crystal; symmetry; case; functional; average DOS within approximately ±0.4 eV of the Fermi level [states/eV per atom]
CuLa3; No. 62; Lu(La) (15-fold site), 1 out of 24; r²SCAN+SOC; 1.164
Au2RhSc; No. 123; Hf(Sc), 1 out of 8; DFT-LDA; 0.245